Simulation summary

tetragonal Mg2SnGeN4 in #82 / HSE06 hybrid DFT (remark: without LO-TO splitting) / top optical phonon: 732 cm⁻¹
tetragonal BeMgSnSiP4 in #82 / DFT (PBEsol) (remark: without LO-TO splitting) / top optical phonon: 515 cm⁻¹